Relaxed structures from a DFT study of Cu substituting for Si at the Σ5 (210)[001] symmetric tilt grain boundary in fluorite NiSi2

They can include metastable forms and reference structures, such as a clean host or a free molecule. Learned potentials proposed many of the starting structures, and made any amorphous part.

A slab (CuNi84Si167), relaxed in r2SCAN with the first 42 atoms held:
252
Lattice="10.7722 0 0 5.3861 12.0437 0 0 0 38.74" pbc="T T F"
Si 4.012 5.509 17.195
Si 6.872 5.541 17.186
Si 9.374 5.605 17.165
Si 12.158 5.59 17.237
Si 12.091 11.531 17.195
Si 6.681 11.626 17.165
Si 9.465 11.612 17.237
Si 14.951 11.562 17.186
Ni 5.518 3.776 17.561
Ni 10.69 3.77 17.592
Ni 7.997 9.792 17.592
Ni 13.597 9.798 17.561
Si 9.658 1.778 18.172
Si 6.965 7.8 18.172
Si 6.601 1.78 18.279
Si 3.908 7.803 18.279
Si 2.777 2.06 18.673
Si 10.856 8.082 18.673
Si 12.164 4.05 19.293
Si 4.039 4.059 19.288
Ni 2.717 5.968 19.281
Si 9.471 10.072 19.293
Si 12.118 10.081 19.288
Ni 10.796 11.989 19.281
Si 9.286 4.133 19.361
Si 6.593 10.155 19.361
Si 6.804 3.947 19.474
Si 14.883 9.969 19.474
Ni 10.624 0.05 19.753
Ni 7.931 6.073 19.753
Si 1.223 1.742 20.458
Si 4.324 1.721 20.476
Ni 6.716 1.801 20.549
Si 9.167 1.834 20.487
Si 12.403 7.743 20.476
Ni 4.023 7.823 20.549
Si 9.302 7.764 20.458
Si 6.474 7.856 20.487
Ni 10.736 3.636 21.116
Ni 8.043 9.658 21.116
Ni 5.267 3.76 21.173
Ni 13.346 9.782 21.173
Si 9.37 1.748 6.468
Si 9.543 7.578 6.481
Si 11.727 2.18 6.794
Ni 8.27 5.77 7.047
Si 7.237 7.922 6.99
Ni 10.742 0.063 7.095
Si 9.796 4.047 7.446
Ni 8.87 9.537 7.477
Si 6.729 10.3 7.5
Si 14.726 10.275 7.543
Si 12.259 10.177 7.585
Si 4.023 4.197 7.683
Ni 12.269 4.213 7.708
Si 6.566 4.279 7.655
Ni 10.951 8.315 8.139
Ni 5.309 8.511 8.121
Ni 2.809 2.275 8.199
Ni 7.955 2.374 8.155
Si 6.611 0.484 8.512
Si 4.109 0.483 8.635
Si 12.235 6.446 8.572
Si 4.087 6.583 8.685
Si 1.4 0.565 8.757
Si 9.352 0.598 8.77
Cu 6.706 6.558 8.824
Si 9.436 6.587 8.803
Ni 8.086 10.825 9.421
Ni 10.755 4.796 9.487
Ni 13.456 10.877 9.508
Ni 5.281 4.757 9.569
Si 9.469 9.024 9.77
Si 1.392 3.028 9.864
Si 6.698 3.01 9.921
Si 9.39 2.993 9.878
Si 6.755 8.956 9.873
Si 12.137 9.024 9.924
Si 14.802 9.039 9.906
Si 4.044 2.925 9.964
Ni 5.418 1.157 10.549
Ni 10.784 1.212 10.544
Ni 13.469 7.215 10.526
Ni 8.182 7.273 10.661
Si 6.762 5.474 11.115
Si 6.743 11.433 11.124
Si 9.448 11.431 11.125
Si 9.437 5.429 11.175
Si 12.14 5.435 11.152
Si 4.002 5.452 11.216
Si 12.119 11.453 11.194
Si 14.835 11.461 11.174
Ni 8.09 3.619 11.739
Ni 5.399 9.634 11.736
Ni 2.697 3.612 11.802
Ni 10.79 9.651 11.781
Si 1.341 1.827 12.32
Si 4.06 1.799 12.315
Si 6.756 1.804 12.304
Si 9.438 1.83 12.315
Si 4.053 7.836 12.292
Si 12.132 7.835 12.3
Si 6.759 7.852 12.335
Si 9.472 7.87 12.378
Ni 2.704 0.034 12.937
Ni 8.1 0.035 12.982
Ni 5.397 6.068 12.971
Ni 10.815 6.05 12.978
Si 6.736 4.261 13.498
Si 9.451 4.261 13.515
Si 6.757 10.275 13.508
Si 14.823 10.27 13.518
Si 4.055 4.249 13.58
Si 12.132 4.245 13.583
Si 9.435 10.279 13.563
Si 12.137 10.274 13.572
Ni 5.414 2.425 14.08
Ni 10.766 2.443 14.106
Ni 13.488 8.446 14.076
Ni 8.084 8.481 14.131
Si 1.373 0.684 14.741
Si 9.427 0.66 14.749
Si 6.734 6.691 14.74
Si 9.456 6.711 14.748
Si 4.036 0.671 14.762
Si 6.759 0.65 14.756
Si 4.062 6.67 14.754
Si 12.13 6.694 14.785
Ni 8.093 4.904 15.268
Ni 5.405 10.921 15.273
Ni 2.708 4.894 15.377
Ni 10.782 10.924 15.363
Si 4.083 3.052 15.941
Si 6.772 3.06 15.852
Si 9.415 3.099 15.859
Si 4.079 9.078 15.855
Si 6.725 9.12 15.867
Si 12.158 9.08 15.938
Si 12.103 3.085 15.954
Si 9.417 9.117 15.964
Ni 2.689 1.303 16.547
Ni 8.095 1.273 16.569
Ni 5.4 7.294 16.567
Ni 10.769 7.328 16.555
Si 12.157 5.449 21.507
Si 4.002 5.647 21.488
Si 9.464 11.47 21.507
Si 12.081 11.669 21.488
Si 9.384 5.471 21.585
Si 6.69 11.493 21.585
Si 6.712 5.463 21.666
Si 14.791 11.485 21.666
Ni 2.716 1.215 22.196
Ni 10.795 7.237 22.196
Ni 8.157 1.229 22.425
Ni 5.465 7.25 22.425
Si 1.356 3.011 22.842
Si 6.722 3.005 22.782
Si 9.435 9.033 22.843
Si 14.801 9.027 22.782
Si 4.016 3.033 22.876
Si 9.464 3.026 22.934
Si 6.771 9.048 22.934
Si 12.095 9.055 22.877
Ni 8.105 4.831 23.442
Ni 2.672 4.867 23.364
Ni 5.412 10.853 23.442
Ni 10.751 10.889 23.364
Si 1.389 0.596 24.016
Si 4.038 0.62 24.006
Si 9.468 6.618 24.016
Si 12.117 6.642 24.006
Si 6.737 0.591 24.079
Si 9.473 0.591 24.11
Si 4.044 6.613 24.079
Si 6.78 6.613 24.11
Ni 5.387 2.395 24.643
Ni 13.466 8.416 24.643
Ni 10.851 2.389 24.691
Ni 8.158 8.41 24.691
Si 4.048 4.213 25.195
Si 6.739 4.181 25.232
Si 9.461 4.191 25.241
Si 12.161 4.219 25.221
Si 6.768 10.213 25.241
Si 9.468 10.241 25.221
Si 12.128 10.235 25.195
Si 14.819 10.203 25.232
Ni 10.803 6.004 25.79
Ni 8.11 12.026 25.79
Ni 5.393 5.978 25.869
Ni 13.472 12 25.869
Si 4.072 1.769 26.445
Si 12.151 7.791 26.445
Si 1.395 1.757 26.468
Si 6.737 1.776 26.458
Si 9.444 1.756 26.452
Si 4.044 7.798 26.458
Si 6.751 7.778 26.452
Si 9.474 7.779 26.468
Ni 2.746 3.577 27.004
Ni 8.096 3.55 27.009
Ni 5.403 9.572 27.009
Ni 10.825 9.598 27.004
Si 9.424 5.381 27.587
Si 12.162 5.386 27.581
Si 6.731 11.403 27.587
Si 9.47 11.408 27.581
Si 6.749 5.339 27.678
Si 4.069 5.363 27.678
Si 12.148 11.384 27.678
Si 14.828 11.361 27.678
Ni 10.785 1.12 28.191
Ni 5.409 1.159 28.22
Ni 8.092 7.142 28.192
Ni 13.488 7.181 28.22
Si 1.337 2.936 28.802
Si 9.416 8.958 28.802
Si 4.051 2.943 28.889
Si 9.451 2.912 28.853
Si 6.758 8.934 28.853
Si 12.13 8.965 28.889
Si 6.771 2.967 28.96
Si 4.077 8.989 28.96
Ni 10.788 4.751 29.221
Ni 8.095 10.773 29.221
Ni 5.402 4.742 29.411
Ni 13.481 10.764 29.411
Si 3.985 0.49 29.995
Si 6.826 0.529 30.021
Si 12.064 6.511 29.996
Si 4.132 6.551 30.021
Si 9.498 0.49 30.105
Si 6.805 6.512 30.105
Si 1.239 0.382 30.211
Si 9.317 6.404 30.212
Ni 2.582 2.253 30.549
Ni 10.66 8.274 30.549
Ni 8.193 2.323 30.627
Ni 5.5 8.345 30.627
Si 9.597 4.099 31.179
Si 12.043 4.114 31.161
Si 6.903 10.121 31.179
Si 9.35 10.136 31.161
Si 4.048 4.039 31.254
Si 12.127 10.061 31.254
Ni 2.7 5.902 31.626
Ni 10.779 11.924 31.626
Si 6.529 1.87 32.076
Si 3.835 7.893 32.075
Si 4.156 1.774 32.237
Si 12.235 7.795 32.237

A slab (CuNi84Si167), relaxed in r2SCAN with the first 42 atoms held:
252
Lattice="10.7722 0 0 5.3861 12.0437 0 0 0 38.74" pbc="T T F"
Si 4.012 5.509 17.195
Si 6.872 5.541 17.186
Si 9.374 5.605 17.165
Si 12.158 5.59 17.237
Si 12.091 11.531 17.195
Si 6.681 11.626 17.165
Si 9.465 11.612 17.237
Si 14.951 11.562 17.186
Ni 5.518 3.776 17.561
Ni 10.69 3.77 17.592
Ni 7.997 9.792 17.592
Ni 13.597 9.798 17.561
Si 9.658 1.778 18.172
Si 6.965 7.8 18.172
Si 6.601 1.78 18.279
Si 3.908 7.803 18.279
Si 2.777 2.06 18.673
Si 10.856 8.082 18.673
Si 12.164 4.05 19.293
Si 4.039 4.059 19.288
Ni 2.717 5.968 19.281
Si 9.471 10.072 19.293
Si 12.118 10.081 19.288
Ni 10.796 11.989 19.281
Si 9.286 4.133 19.361
Si 6.593 10.155 19.361
Si 6.804 3.947 19.474
Si 14.883 9.969 19.474
Ni 10.624 0.05 19.753
Ni 7.931 6.073 19.753
Si 1.223 1.742 20.458
Si 4.324 1.721 20.476
Ni 6.716 1.801 20.549
Si 9.167 1.834 20.487
Si 12.403 7.743 20.476
Ni 4.023 7.823 20.549
Si 9.302 7.764 20.458
Si 6.474 7.856 20.487
Ni 10.736 3.636 21.116
Ni 8.043 9.658 21.116
Ni 5.267 3.76 21.173
Ni 13.346 9.782 21.173
Si 1.472 1.61 6.514
Si 6.789 7.812 6.49
Si 9.908 1.969 6.718
Si 9.163 8.18 6.785
Ni 8.143 6.093 7.116
Ni 5.511 11.869 7.092
Ni 11.616 3.539 7.529
Si 7.117 10.129 7.464
Si 6.862 4.232 7.581
Si 9.469 4.26 7.559
Si 14.651 10.231 7.551
Ni 9.58 10.207 7.739
Si 12.143 10.252 7.666
Cu 3.047 4.621 8.066
Ni 5.326 8.457 8.139
Ni 2.789 2.169 8.246
Ni 8.135 2.363 8.183
Ni 10.981 8.299 8.224
Si 4.138 0.381 8.598
Si 6.731 0.549 8.643
Si 12.258 6.445 8.618
Si 4.037 6.641 8.677
Si 6.68 6.623 8.73
Si 1.382 0.492 8.829
Si 9.466 0.506 8.75
Si 9.551 6.603 8.788
Ni 5.373 4.811 9.334
Ni 10.787 4.807 9.475
Ni 8.072 10.783 9.534
Ni 13.471 10.87 9.535
Si 1.369 2.977 9.821
Si 4.063 2.997 9.889
Si 6.728 2.995 9.879
Si 9.455 2.995 9.94
Si 6.718 9.002 9.899
Si 9.496 9.025 9.867
Si 14.817 9.053 9.915
Si 12.177 9.024 9.981
Ni 5.416 1.179 10.521
Ni 8.08 7.211 10.541
Ni 10.78 1.189 10.596
Ni 13.524 7.233 10.563
Si 4.058 5.412 11.114
Si 6.726 5.407 11.104
Si 12.169 5.445 11.136
Si 9.429 5.423 11.154
Si 6.743 11.444 11.196
Si 9.465 11.461 11.168
Si 12.116 11.463 11.201
Si 14.832 11.46 11.214
Ni 8.068 3.619 11.737
Ni 2.714 3.625 11.765
Ni 5.4 9.634 11.756
Ni 10.795 9.645 11.797
Si 1.366 1.843 12.331
Si 4.064 1.819 12.283
Si 6.739 1.808 12.299
Si 9.426 1.824 12.334
Si 4.067 7.833 12.329
Si 6.747 7.837 12.315
Si 12.151 7.833 12.319
Si 9.429 7.852 12.309
Ni 5.396 6.032 12.929
Ni 10.796 6.062 12.944
Ni 8.078 0.037 12.995
Ni 2.726 0.052 12.97
Si 6.738 4.248 13.523
Si 9.442 4.266 13.504
Si 6.769 10.286 13.522
Si 14.812 10.269 13.53
Si 4.05 4.241 13.569
Si 12.136 4.256 13.556
Si 9.441 10.281 13.577
Si 12.13 10.266 13.595
Ni 5.406 2.422 14.077
Ni 10.768 2.459 14.1
Ni 13.49 8.445 14.098
Ni 8.082 8.467 14.095
Si 1.375 0.699 14.748
Si 4.066 6.659 14.736
Si 6.733 6.673 14.719
Si 9.459 6.71 14.745
Si 6.747 0.648 14.765
Si 4.042 0.675 14.783
Si 9.426 0.67 14.751
Si 12.116 6.691 14.774
Ni 8.101 4.906 15.273
Ni 5.405 10.929 15.269
Ni 2.703 4.897 15.364
Ni 10.777 10.916 15.381
Si 4.077 3.057 15.939
Si 6.773 3.06 15.854
Si 9.42 3.1 15.86
Si 4.083 9.079 15.864
Si 6.729 9.12 15.856
Si 12.103 3.091 15.952
Si 9.408 9.103 15.955
Si 12.158 9.075 15.95
Ni 5.407 7.29 16.548
Ni 2.685 1.307 16.556
Ni 8.094 1.274 16.569
Ni 10.768 7.325 16.555
Si 12.157 5.448 21.507
Si 4.002 5.647 21.488
Si 9.464 11.471 21.507
Si 12.081 11.669 21.487
Si 9.384 5.471 21.585
Si 6.691 11.493 21.585
Si 6.712 5.463 21.666
Si 14.791 11.485 21.666
Ni 2.716 1.215 22.197
Ni 10.795 7.237 22.196
Ni 8.157 1.228 22.425
Ni 5.464 7.251 22.424
Si 1.356 3.011 22.842
Si 6.722 3.005 22.782
Si 9.435 9.033 22.842
Si 14.801 9.027 22.783
Si 4.016 3.033 22.877
Si 9.463 3.026 22.933
Si 6.77 9.048 22.934
Si 12.095 9.054 22.877
Ni 8.104 4.832 23.442
Ni 2.672 4.867 23.364
Ni 5.411 10.854 23.442
Ni 10.752 10.888 23.364
Si 1.389 0.596 24.017
Si 4.038 0.619 24.007
Si 9.468 6.618 24.016
Si 12.117 6.641 24.006
Si 6.736 0.591 24.079
Si 9.473 0.591 24.11
Si 4.043 6.613 24.078
Si 6.78 6.613 24.109
Ni 5.387 2.394 24.643
Ni 13.466 8.416 24.643
Ni 10.85 2.389 24.691
Ni 8.158 8.41 24.691
Si 4.048 4.213 25.195
Si 6.739 4.181 25.232
Si 9.46 4.191 25.241
Si 12.16 4.219 25.221
Si 6.767 10.213 25.241
Si 9.468 10.241 25.221
Si 12.127 10.235 25.195
Si 14.818 10.203 25.232
Ni 10.803 6.004 25.79
Ni 8.11 12.026 25.79
Ni 5.393 5.978 25.869
Ni 13.472 12 25.869
Si 4.072 1.769 26.446
Si 12.151 7.791 26.446
Si 1.395 1.757 26.468
Si 6.737 1.776 26.458
Si 9.444 1.756 26.452
Si 4.044 7.798 26.458
Si 6.751 7.778 26.452
Si 9.474 7.779 26.468
Ni 2.746 3.577 27.004
Ni 8.096 3.551 27.009
Ni 5.403 9.572 27.009
Ni 10.825 9.598 27.004
Si 9.424 5.381 27.587
Si 12.162 5.386 27.581
Si 6.731 11.402 27.587
Si 9.469 11.408 27.581
Si 6.748 5.339 27.678
Si 4.069 5.362 27.678
Si 12.148 11.384 27.679
Si 14.828 11.361 27.678
Ni 10.784 1.12 28.191
Ni 5.409 1.159 28.22
Ni 8.091 7.142 28.191
Ni 13.488 7.18 28.22
Si 1.337 2.936 28.802
Si 9.416 8.957 28.802
Si 4.051 2.943 28.889
Si 9.451 2.912 28.853
Si 6.758 8.934 28.853
Si 12.13 8.965 28.889
Si 6.771 2.966 28.96
Si 4.077 8.988 28.961
Ni 10.788 4.751 29.221
Ni 8.095 10.773 29.221
Ni 5.402 4.742 29.411
Ni 13.481 10.764 29.411
Si 3.985 0.489 29.996
Si 6.825 0.529 30.021
Si 12.064 6.511 29.996
Si 4.132 6.551 30.021
Si 9.498 0.49 30.105
Si 6.805 6.512 30.105
Si 1.238 0.382 30.212
Si 9.317 6.403 30.211
Ni 2.581 2.252 30.549
Ni 10.66 8.274 30.549
Ni 8.193 2.323 30.627
Ni 5.5 8.345 30.627
Si 9.597 4.099 31.179
Si 12.043 4.113 31.161
Si 6.904 10.121 31.18
Si 9.35 10.135 31.161
Si 4.048 4.039 31.254
Si 12.127 10.06 31.255
Ni 2.7 5.902 31.626
Ni 10.78 11.924 31.626
Si 6.529 1.87 32.075
Si 3.835 7.893 32.075
Si 4.156 1.774 32.237
Si 12.235 7.795 32.237

A slab (CuNi84Si167), relaxed in r2SCAN with the first 42 atoms held:
252
Lattice="10.7722 0 0 5.3861 12.0437 0 0 0 38.74" pbc="T T F"
Si 4.012 5.509 17.195
Si 6.872 5.541 17.186
Si 9.374 5.605 17.165
Si 12.158 5.59 17.237
Si 12.091 11.531 17.195
Si 6.681 11.626 17.165
Si 9.465 11.612 17.237
Si 14.951 11.562 17.186
Ni 5.518 3.776 17.561
Ni 10.69 3.77 17.592
Ni 7.997 9.792 17.592
Ni 13.597 9.798 17.561
Si 9.658 1.778 18.172
Si 6.965 7.8 18.172
Si 6.601 1.78 18.279
Si 3.908 7.803 18.279
Si 2.777 2.06 18.673
Si 10.856 8.082 18.673
Si 12.164 4.05 19.293
Si 4.039 4.059 19.288
Ni 2.717 5.968 19.281
Si 9.471 10.072 19.293
Si 12.118 10.081 19.288
Ni 10.796 11.989 19.281
Si 9.286 4.133 19.361
Si 6.593 10.155 19.361
Si 6.804 3.947 19.474
Si 14.883 9.969 19.474
Ni 10.624 0.05 19.753
Ni 7.931 6.073 19.753
Si 1.223 1.742 20.458
Si 4.324 1.721 20.476
Ni 6.716 1.801 20.549
Si 9.167 1.834 20.487
Si 12.403 7.743 20.476
Ni 4.023 7.823 20.549
Si 9.302 7.764 20.458
Si 6.474 7.856 20.487
Ni 10.736 3.636 21.116
Ni 8.043 9.658 21.116
Ni 5.267 3.76 21.173
Ni 13.346 9.782 21.173
Si 9.512 7.621 6.398
Si 9.787 1.889 6.716
Si 7.15 7.943 6.696
Cu 10.783 5.774 7.026
Ni 8.114 5.925 7.142
Ni 16.067 11.878 7.114
Si 11.424 3.491 7.386
Ni 8.844 9.502 7.442
Si 6.704 10.192 7.518
Si 4.331 4.019 7.597
Si 6.715 4.131 7.589
Ni 2.32 4.969 7.614
Si 14.716 10.115 7.574
Si 12.244 10.177 7.587
Ni 7.996 2.288 8.188
Ni 2.733 2.477 8.187
Ni 5.356 8.302 8.196
Ni 10.916 8.381 8.161
Si 6.601 0.465 8.48
Si 4.059 0.594 8.623
Si 1.349 0.673 8.623
Si 3.983 6.434 8.616
Si 12.233 6.67 8.746
Si 9.396 0.558 8.783
Si 6.716 6.5 8.78
Si 9.45 6.609 8.83
Ni 10.848 4.802 9.397
Ni 8.062 10.869 9.37
Ni 5.419 4.778 9.544
Ni 13.487 10.838 9.511
Si 9.439 3.008 9.831
Si 9.417 9.051 9.754
Si 1.358 2.98 9.921
Si 6.766 2.985 9.941
Si 4.056 9.014 9.928
Si 6.731 9.034 9.912
Si 12.148 9.035 9.944
Si 4.069 2.955 9.955
Ni 5.409 1.169 10.537
Ni 10.793 1.191 10.572
Ni 8.087 7.239 10.578
Ni 13.509 7.239 10.573
Si 9.461 5.414 11.117
Si 12.158 5.434 11.144
Si 9.43 11.446 11.094
Si 6.758 11.452 11.112
Si 4.041 5.436 11.175
Si 6.779 5.426 11.198
Si 12.11 11.452 11.167
Si 14.834 11.461 11.186
Ni 10.758 9.638 11.744
Ni 2.71 3.616 11.783
Ni 8.127 3.623 11.766
Ni 5.411 9.652 11.759
Si 1.356 1.821 12.34
Si 4.069 1.808 12.315
Si 6.757 1.812 12.297
Si 9.45 1.821 12.32
Si 4.071 7.846 12.327
Si 6.746 7.847 12.334
Si 12.129 7.844 12.314
Si 9.434 7.855 12.331
Ni 2.725 0.033 12.936
Ni 10.798 6.052 12.939
Ni 8.078 0.035 12.971
Ni 5.396 6.053 12.972
Si 6.753 4.252 13.527
Si 9.462 4.26 13.53
Si 6.766 10.291 13.515
Si 14.817 10.278 13.523
Si 4.055 4.246 13.579
Si 12.131 4.249 13.573
Si 9.435 10.27 13.555
Si 12.118 10.271 13.557
Ni 5.417 2.429 14.081
Ni 10.779 2.441 14.112
Ni 8.078 8.469 14.112
Ni 13.479 8.458 14.084
Si 1.382 0.68 14.743
Si 9.423 0.66 14.738
Si 6.734 6.682 14.748
Si 9.458 6.708 14.739
Si 6.755 0.647 14.757
Si 4.044 0.671 14.765
Si 4.056 6.672 14.752
Si 12.118 6.696 14.771
Ni 8.1 4.905 15.285
Ni 5.404 10.925 15.275
Ni 2.701 4.899 15.367
Ni 10.779 10.916 15.361
Si 4.082 3.058 15.94
Si 6.775 3.055 15.859
Si 9.423 3.095 15.861
Si 4.077 9.08 15.858
Si 6.726 9.119 15.861
Si 12.157 9.081 15.944
Si 12.107 3.087 15.959
Si 9.411 9.11 15.956
Ni 2.693 1.304 16.547
Ni 10.768 7.326 16.55
Ni 8.097 1.271 16.566
Ni 5.399 7.294 16.564
Si 12.157 5.449 21.507
Si 4.002 5.647 21.487
Si 9.464 11.471 21.508
Si 12.081 11.669 21.487
Si 9.384 5.471 21.585
Si 6.691 11.493 21.585
Si 6.712 5.463 21.665
Si 14.791 11.486 21.666
Ni 2.715 1.216 22.196
Ni 10.795 7.237 22.196
Ni 8.157 1.229 22.425
Ni 5.464 7.25 22.425
Si 1.355 3.011 22.843
Si 6.722 3.005 22.782
Si 9.435 9.033 22.842
Si 14.801 9.026 22.782
Si 4.016 3.033 22.876
Si 9.463 3.027 22.934
Si 6.77 9.049 22.933
Si 12.095 9.055 22.877
Ni 8.104 4.832 23.442
Ni 2.672 4.867 23.364
Ni 5.411 10.854 23.441
Ni 10.751 10.889 23.364
Si 1.388 0.596 24.016
Si 4.038 0.62 24.006
Si 9.468 6.618 24.016
Si 12.117 6.642 24.006
Si 6.736 0.591 24.079
Si 9.473 0.592 24.11
Si 4.043 6.613 24.079
Si 6.78 6.614 24.11
Ni 5.386 2.395 24.643
Ni 13.466 8.417 24.643
Ni 10.85 2.389 24.691
Ni 8.157 8.411 24.691
Si 4.048 4.213 25.195
Si 6.739 4.182 25.232
Si 9.46 4.192 25.241
Si 12.16 4.219 25.221
Si 6.767 10.214 25.241
Si 9.467 10.241 25.221
Si 12.127 10.236 25.195
Si 14.818 10.204 25.232
Ni 10.803 6.005 25.789
Ni 8.11 12.027 25.789
Ni 5.392 5.979 25.869
Ni 13.472 12.001 25.869
Si 4.072 1.77 26.445
Si 12.151 7.792 26.445
Si 1.395 1.758 26.468
Si 6.737 1.777 26.458
Si 9.443 1.757 26.452
Si 4.044 7.799 26.458
Si 6.75 7.779 26.452
Si 9.474 7.78 26.468
Ni 2.746 3.578 27.004
Ni 8.096 3.551 27.009
Ni 5.403 9.573 27.009
Ni 10.825 9.599 27.004
Si 9.423 5.382 27.587
Si 12.162 5.387 27.581
Si 6.73 11.404 27.587
Si 9.469 11.409 27.581
Si 6.748 5.34 27.678
Si 4.068 5.363 27.679
Si 12.148 11.385 27.678
Si 14.827 11.362 27.678
Ni 10.784 1.121 28.191
Ni 5.409 1.16 28.22
Ni 8.091 7.143 28.191
Ni 13.488 7.181 28.22
Si 1.337 2.937 28.802
Si 9.416 8.959 28.802
Si 4.051 2.944 28.889
Si 9.451 2.913 28.853
Si 6.758 8.935 28.853
Si 12.13 8.966 28.889
Si 6.77 2.968 28.96
Si 4.077 8.989 28.96
Ni 10.787 4.752 29.221
Ni 8.094 10.774 29.221
Ni 5.402 4.743 29.411
Ni 13.481 10.765 29.411
Si 3.985 0.491 29.996
Si 6.825 0.53 30.021
Si 12.064 6.513 29.996
Si 4.132 6.552 30.021
Si 9.498 0.491 30.105
Si 6.805 6.513 30.105
Si 1.238 0.383 30.211
Si 9.317 6.405 30.211
Ni 2.581 2.254 30.549
Ni 10.66 8.276 30.549
Ni 8.193 2.324 30.627
Ni 5.5 8.346 30.626
Si 9.596 4.101 31.179
Si 12.042 4.115 31.161
Si 6.903 10.123 31.179
Si 9.349 10.137 31.161
Si 4.047 4.04 31.254
Si 12.127 10.062 31.254
Ni 2.7 5.904 31.626
Ni 10.779 11.925 31.626
Si 6.529 1.871 32.075
Si 3.835 7.894 32.075
Si 4.156 1.775 32.237
Si 12.234 7.797 32.237
